[TM] orthorhombic La4Pt2Pd6Al7Ni (Amm2), middle pair: electronic density of states near the Fermi level (within about 0.4 eV) = 0.726 states/eV per atom